Computed values

At the HSE06 level, BaSr3Rh4Co4Sn8 (I4mm) shows a density of states within about 0.4 eV of the Fermi level of 0.504 states/eV per atom and an energy of mixing from BaRhCoSn2 and SrRhCoSn2 in the P4/nmm structure of 1.572 meV/atom.
At the PBEsol+DMFT level, a neutral Ru antisite on the Co site (next to 7 Si) in Ru₃Co₅Si₈ (R3) (supercell of 32 atoms) shows a largest lasting moment of a d shell in the paramagnet of 0.313 μB and a largest instantaneous moment of a d shell of 1.401 μB.
At the r²SCAN+SOC level, the (110) surface of Y4AlSe2 (Cmcm) (7.6 Å film) shows a density of states within about 0.2 eV of the Fermi level of 0.701 states/eV per atom.
According to PET-MAD-S 1.6 (machine-learned potential), Hf₄CN₃ (P-3m1) has an energy of formation of -1.7 eV/atom.
As measured, TiO2 (TiO2 type) has a formation enthalpy of -945 kJ/mol. According to MACE-MPA-0 (machine-learned potential), ramsdellite-type TiO₂ has an energy of formation of -3.2 eV/atom.
According to r²SCAN+SOC, a (001)-oriented Ti₄MoC₄ surface (I4/m) (4.3 Å thick film) has a surface energy of 1.8 J/m2.
According to BEEF-vdW, Ga substituting for As (8-fold site) in NbAs2 (C2/m) (1 in 24) (remark: doubtful: it includes the strain energy of another functional's geometry) has a substitution energy of 1.4 eV.
At the PBEsol level, Zr₈Zn₂CdInC₄ (Imm2) shows a volume of 17 Å³/atom.
According to PET-OMat-S (machine-learned potential), Sr₃Zn₂Sn₂ (Immm) (remark: without LO-TO splitting) has a top optical phonon of 188 cm-1.
According to PET-OMAD-S (machine-learned potential), a neutral Ga interstitial in Ba2Pd4Zn3Ga (P-4m2) (30-atom cell, from the pure elements) has a defect formation energy of 0.9 eV.
At the PBEsol level, P replacing O (site 4 of 4) in haradaite (SrVSi₂O₇) (1/28 substitution) shows a substitution energy of 6.0 eV.
At the LDA level, Ta₃Si₂ (P4/mbm) (remark: doubtful: it includes the strain energy of another functional's geometry) shows an energy of formation of -0.6 eV/atom.
According to TM, Cr₂Ag₂SbS₆ (C2/m) (remark: doubtful: the gap is so narrow that the bands may be inverted) has a hole mass (harmonic mean over directions) of 0.983 m_e.
According to PBEsol, ZrCrGe (P-62m) has a lowest optical phonon at the zone centre (negative if imaginary) of 120.2 cm⁻¹.
At the r²SCAN+D3(BJ) level, the neutral Ga vacancy (site 3 of 5) in Ga₇AlP₈ (Pm) (supercell of 32 atoms) (remark: doubtful: the moment doesn't fit the electron count, so bands are partly filled on this k-mesh) shows a net spin moment of the cell of 2.852 μB and a largest spin moment on one atom of 0.373 μB.
According to rMS-RPBEl, a (100) film of SrRhZn (~9 Å thick, indexed on the ordered crystal's axes, outermost Rh replaced by Cu) has a work function of 2.9 eV.
According to HISS, the (110) surface of beta-Co2As2O7 (C2/m) (9.9 Å film) has a theoretical band gap of 5.0 eV.
At the PBEsol level, PdCuAu3 (Cm) shows a density of states within about 0.4 eV of the Fermi level of 0.337 states/eV per atom and an energy of mixing from PdCu4 and PdAu4 in the I4/m structure of -1.007 meV/atom.
According to PBEsol, the neutral S vacancy in Zn₃STe₂ (P6₃mc) (36-atom supercell, elemental reference states) has a defect formation energy of 3.1 eV.
At the LAK level, BeSiSb2 (I-42d) shows a mean electron mass of 0.32 m_e.
At the r²SCAN level, a (110)-oriented Hf₅MoRu₄ surface (P4/mmm) (9.1 Å thick film) shows a work function of 4.4 eV.
According to HSEsol, TaNbW6 (Cmmm) has a density of states within about 0.4 eV of the Fermi level of 0.334 states/eV per atom.
At the PBEsol level, Pb replacing Sb in CsCaSbCl₆ (P312) (25% Pb substitution) shows a net spin moment of the cell of 1 μB and a largest spin moment on one atom of 0.197 μB.
According to SCAN+rVV10, Mg₂Sc₄SnSi₃ (Amm2) (remark: doubtful: it includes the strain energy of another functional's geometry) has an energy of formation of -0.7 eV/atom.